DFT results

Q: What does r2SCAN+rVV10//rev-vdW-DF2 give for the reaction NO* → N* + O* on Mo(111) (remark: the same calculation in rev-vdW-DF2 missed its lab check)?
A: The activation barrier from the adsorbed reactant is 0.16 eV.

Q: What does optB88-vdW//r2SCAN+rVV10 give for the reaction AlEt3 → C6H14Al* + H* (by C-H scission; AlEt3 = triethylaluminium) on clean Cu(111) surface (in-plane cell area 0.88 nm²) (remark: not checked against measurements)?
A: The reaction energy (from the separated reactants to the adsorbed products, with the surface annealed) is -0.58 eV.

Q: What does r2SCAN with HSE06 band edges give for Sb on Ge's site in GeSi3 in P-4m2 (an ordered alloy, in the growth that favours it most, with chemical potentials relative to the elements of 0 eV for Sb and 0 eV for Ge) (remark: not checked against measurements)?
A: The formation energy with Fermi level at valence band top (charge +1) is 0.20 eV and the formation energy with Fermi level in mid gap is 0.66 eV.

Task: estimate the LAK result for BaGeZn in #194 (DFT-r2SCAN optimised crystal structure).
Answer: product ρλ of resistivity and mean free path (constant mean free path, along a) 66.8 ×10⁻¹⁶ Ω m², product ρλ of resistivity and mean free path (constant mean free path, along c) 153 ×10⁻¹⁶ Ω m² and product ρλ of resistivity and mean free path (constant mean free path, from the conductivity's mean over directions) 82.3 ×10⁻¹⁶ Ω m²

Task: estimate the r²SCAN result for an O atom (neighbours Ga at 1.80 Å (which has 4 O), Ga at 2.06 Å (6 O), In at 2.11 Å (5 O); 3.51 Å from the defect) at an O vacancy (charge 0; the missing O was bonded to 1 In, 1 Ga and 2 Zn; nearest metals Zn at 1.6 Å, Zn at 1.7 Å, In at 2.1 Å, Ga at 2.9 Å and Ga at 3.7 Å) in amorphous InGaZnO_x (In/Ga/Zn molar ratio 1/1/2) (remark: not checked against measurements; a learned potential made the glass; includes a lasting rearrangement of the glass; with the core hole its sign may differ).
Answer: initial-state O 1s binding-energy shift (relative to its element's mean in the defect-free film) -0.17 eV and initial-state O 1s binding-energy shift (relative to the same atom without the defect) 0.25 eV

Q: What does ωB97M-V//ωB97X-D3(BJ) give for the exchange reaction HfF4(g) + SiH2Cl2(g) → HfHF3(g) + SiHCl2F(g) (remark: not checked against measurements)?
A: The transition-state enthalpy at 298 K (relative to the separated reactants, singlet path, step 2 of 2) is 55.9 kJ/mol.

Task: estimate the ωB97X-D3(BJ) result for gaseous [MgBr2]2 (name: magnesium dibromide dimer).
Answer: Hirshfeld charge on each Mg atom 0.50 e, least positive Hirshfeld charge on one Br atom -0.34 e and most positive Hirshfeld charge on one Br atom -0.15 e

Q: What does ωB97M-V//ωB97X-D3(BJ) give for the gas-phase dissociation GeCl3(StBu)⁺ → GeCl3⁺ + StBu (remark: not checked against measurements)?
A: The dissociation energy at 0 K is 2.45 eV.

Q: What does HSE06 give for free-standing 1T-PtSe2 monolayer with F at the Se site (remark: such sites, shapes and spins missed their lab check)?
A: The net spin moment (charge +1) is 0.0 μB, the distance from the F atom to its nearest neighbour, Pt (charge +1) is 2.30 Å, the Bader charge of the F atom (charge +1) is -0.68 e, the net spin moment (charge 0) is 1 μB, the distance from the F atom to its nearest neighbour, Pt (charge 0) is 2.19 Å and the Bader charge of the F atom (charge 0) is -0.68 e.

Q: What does r2SCAN+rVV10//rev-vdW-DF2 give for H2O(ads) on Ir(111) (remark: the same calculation in rev-vdW-DF2 missed its lab check)?
A: The adsorption energy (negative if bound) is -0.70 eV.

Task: estimate the HSE06 result for t-phase ZrO2 (space group P42/nmc) with 3.12 cation% Gd and 3.12 cation% Nb (zero stress, one Zr30GdNbO64 special quasirandom structure (SQS)) (remark: not checked against measurements; 4f levels left out).
Answer: calculated band gap (counting any defect levels) 5.12 eV

Task: estimate the PBEsol ΔSCF on r2SCAN+rVV10 geometries result for a Hf atom (in C6H20HfN3O3Zr; bonded to 3 O, and to 2 O of the surface) of the adsorbed product of the step Hf-O-H* + Zr(NMe2)4 → Hf-O-Zr(NMe2)3* + HNMe2 (earlier: HfCl4 binds at O-H and loses Cl as HCl, then H2O replaces the grafted group's Cl with OH, releasing HCl (three times)) on hydroxylated α-cristobalite SiO2(101) (single silanols, 4.9 OH/nm²) (coverage = 0.61/nm2) (remark: not checked against measurements; the product may have lower forms; less sure, as electrons probably drifted into a level that the hole pulls down; less sure for a transition metal in a compound).
Answer: core-level Hf 4f7/2 binding-energy shift (relative to Hf bonded to 4 Cl in gaseous HfCl4) -1.84 eV

Q: What does PBEsol on HSE06 geometries give for a Vac_C center in 4H-CSi in #186 (4H polytype, charge +1, spin 1/2, on the quasi-cubic site of C, about Cs symmetry, nucleus: Si with 3 C at 1.86 to 1.90 Å, 3.24 Å from the atom with the most spin, mean of 2 alike) (remark: the isotropic part lacks core polarization)?
A: The isotropic ²⁹Si hyperfine coupling a is -116 MHz and the axial ²⁹Si hyperfine coupling b (A∥ = a + 2b) is -14.2 MHz.

Task: estimate the ωB97M-V//r2SCAN+rVV10 result for the reaction Co* + Cl* + CH3OH(g) → Co(OCH3)* + HCl(g) at a top Co atom (originally bonded to 5 Cl) on (10-14) surface of CoCl2 (1.49 nm² slab cell) (remark: not checked against measurements; its electronic state is in doubt).
Answer: reaction energy of the ligand's uptake 0.38 eV

Q: What does RPBE give for a Vac_Au center in AlAu in #11 (β = 92°) (remark: the same calculation in r2SCAN missed its lab check on diffusion in compounds)?
A: The effective formation energy (stoichiometric crystal at 300 °C) is 0.65 eV.

Q: What does ωB97M-V//PBE0-D3(BJ) give for the gas-phase reaction NbCl4(OMe) → NbCl4 + OMe (remark: not checked against measurements; unsure, as CCSD(T) disagrees)?
A: The bond dissociation enthalpy at 298 K is 302.7 kJ/mol, the Gibbs energy of reaction at 298 K and 1 bar is 252 kJ/mol, the Gibbs energy of reaction at 500 K and 1 bar is 216 kJ/mol and the Gibbs energy of reaction at 700 K and 1 bar is 181 kJ/mol.

Q: What does B3LYP-D4/C-PCM give for the second transition state in the aqueous cleavage of the Y-O bond of Y(OH)2(H2O)-OSi(OH)3 (a cluster model of a silicate of Y) by H3PO4 (3 further explicit waters, etchant at 1 mol/L, a path on which the metal first binds the new group; at this point: 2 H transfers)?
A: The Y-O distance (bond to the leaving group) is 2.319 Å and the magnitude of the imaginary frequency is 1012 cm-1.

Q: What does r²SCAN give for an In atom (bonded to 6 O; 2.83 Å from the defect) at interstitial H (charge +1; as a hydroxyl; nearest metals Zn at 2.5 Å, In at 2.6 Å, Zn at 2.6 Å, In at 2.8 Å and In at 3.0 Å) in amorphous InGaZnO4 with a low mass density of 4.75 g cm⁻³ (remark: such values missed their lab check, which had only other elements; a learned potential made the glass)?
A: The quadrupole coupling C_Q of ¹¹⁵In is 131 MHz and the field-gradient asymmetry η is 0.47.

Q: What does harmonic transition-state theory on rev-vdW-DF2 give for amidinate ligand loss Al(Me-amd)(C2H5)* → Al(C2H5)* + Me-amd* on mixed Al/Co-terminated CoAl(110) (Me-amd: N,N'-dimethylacetamidinate) (remark: this method missed its lab check on barriers)?
A: The log10 of the forward rate constant in s⁻¹ (200 °C) is 9.9, the log10 of the forward rate constant in s⁻¹ (300 °C) is 10.2, the log10 of the forward rate constant in s⁻¹ (400 °C) is 10.4 and the log10 of the backward rate constant in s⁻¹ (300 °C, per site at unit coverages) is 8.7.

Q: What does PBE0-D3(BJ)//ωB97X-D3(BJ) give for gaseous N2F4 (name: tetrafluorohydrazine) (remark: not checked against measurements)?
A: The adiabatic electron affinity (the anion is in loosely held pieces) is 2.24 eV and the anion vertical detachment energy (the anion is in loosely held pieces) is 5.04 eV.

Task: estimate the r2SCAN+rVV10 result for 1T-PtSe2 monolayer, free-standing, with one top-side Se point vacancy and one Ti atom (relaxed adsorption geometry, approach from above) (remark: this method missed its lab check).
Answer: height above the sheet's mid-plane 1.08 Å

Task: estimate the transition-state theory on rev-vdW-DF2//r2SCAN+rVV10 result for the reaction [C6H5S]* + HfCl4 → Cl* + [C6H5S]HfCl3 at a full inhibitor layer of benzenethiol (bound by PhSH + NH2* → C6H5S* + NH3; 3.4 per nm²) on a-Si3N4 with 4.3 NH2/nm² and 4.3 NH/nm² (1.16 nm² periodic slab, gas held at 10 Pa) (remark: not checked against measurements; its edge-sharing tetrahedra may be unusually reactive; one patch of a glass that a learned potential made; the slab has a lower form; with estimated vibrations).
Answer: log10 of the net rate per site in s⁻¹, ignoring competing reactions (150 °C) -22.0, log10 of the net rate per site in s⁻¹, ignoring competing reactions (250 °C) -18.1 and log10 of the net rate per site in s⁻¹, ignoring competing reactions (350 °C) -15.5

Q: What does transition-state theory on rev-vdW-DF2//r2SCAN+rVV10 give for the reaction butanal → C4H7O* + H* (as an enolate) on amorphous MoO3 with an OH density of 4.1 nm⁻², as a model of native Mo oxide (1.46 nm² periodic slab, gas held at 10 Pa) (remark: this method missed its lab check on sticking probabilities; one patch of a glass that a learned potential made; with estimated vibrations)?
A: The log10 of the rate constant of the reaction from the adsorbed state in s⁻¹ (250 °C) is -1.2.

Task: estimate the r²SCAN result for an In atom (bonded to 5 O; 2.75 Å from the defect) at an O vacancy holding two H (charge 0; as two H on metals; the missing O was bonded to 1 In and 2 Ga; nearest metals Ga at 1.9 Å, In at 2.4 Å, In at 3.1 Å, Ga at 3.3 Å and Ga at 3.4 Å) in amorphous oxide of In and Ga in the atomic ratio 1:2 (remark: not checked against measurements; a learned potential made the glass; includes a lasting rearrangement of the glass; with the core hole its sign may differ).
Answer: initial-state In 1s binding-energy shift (relative to its element's mean in the defect-free film) 0.39 eV and initial-state In 1s binding-energy shift (relative to the same atom without the defect) 0.12 eV